Calculated properties

| Compound | Case | Theory | Remark | Result |
|---|---|---|---|---|
| pristine Mo(110) | reaction Mo(PhEt)2 → C16H19Mo* + H* (by C-H scission; Mo(PhEt)2 = bis(ethylbenzene)molybdenum) at a full inhibitor layer of acetylacetone (enol) (bound by Hacac → C5H7O2* + ½ H2; 3.3 per nm²), simulation cell cross-section 1.54 nm² | optB88-vdW//r2SCAN+rVV10 | not checked against measurements | saddle-point energy relative to the isolated reactants 1.54 eV; transition-state energy relative to the adsorbed state 2.48 eV; ΔETS, inhibited minus uninhibited surface, each at its best site 4.41 eV; ΔE, separated reactants → adsorbed products 0.66 eV |
| hydrolysis of the Si–C bond in Si(OH)3-CH2SiH3 (a cluster model of SiC or SiCO) by water in aqueous solution | 1 further explicit water, in pure water, direct path with no adduct | ωB97M-V/SMD//B3LYP-D4 | this method missed its lab check | gas-phase electronic energy term in the Gibbs free energy barrier ΔG‡ at 25 °C 150.9 kJ/mol; ΔΔG‡_solv (continuum model, 25 °C) 7.5 kJ/mol; ΔZPE term of the free-energy barrier ΔG‡ at 25 °C -0.9 kJ/mol; thermal enthalpy component of the free energy barrier at 25 °C -3.0 kJ/mol; entropy term (-TΔS) of the free energy barrier at 25 °C 41.1 kJ/mol |
| defect complex of an oxygen vacancy and an added nitrogen atom near the a-HfO2/a-In2O3 heterointerface | 1.0 Å from interface 1 on the amorphous HfO2 side | DFT-HSE06 | one site in one model | net spin moment of the cell at charge +4 1 Bohr magnetons; shortest bond length of the N atom, to O, charge state +4 1.315 Å; q_IAO(N), charge state +4 0.14 e; Hirshfeld spin moment of the N atom carrying the most spin, charge state +4 0.53 Bohr magnetons |
| free pair of neutral helium and bromine atoms | zero of energy at infinitely separated atoms, lowest electronic state obtained | scalar-relativistic Hartree-Fock | not checked against measurements | V(r = 0.3 Å) 595.4 eV; V(r = 0.35 Å) 421.8 eV; V(r = 0.4 Å) 311.4 eV; V(r = 0.45 Å) 235.2 eV; V(r = 0.5 Å) 179.4 eV; V(r = 0.6 Å) 105.4 eV |